Computed values

copper lithium molybdenum oxide Cu2Li2MoO4 (space group C2/m, no. 12) / DFT-PBEsol / mean Cu-site bond distance (CN = 5) 2.190 Å